Within DD-PBE0 on HSE06 geometries, an In vacancy complexed with substitutional N on the O site (VIn–NO) in IGZO (space group P2/m, No. 10) (Ga and Zn ordered in rows, charge +1, spin 1/2, on the In site with 6 O at a mean 2.19 Å and the O site with 1 Ga and 3 In at a mean 2.15 Å, about C1 symmetry, nucleus: Ga with 5 O at 1.86 to 2.11 Å, 2.95 Å from the atom with the most spin) is found to have a ⁶⁹Ga quadrupole coupling constant of 28.5 MHz and a site spin magnetisation (Voronoi-cell integration) of 0.003 electrons.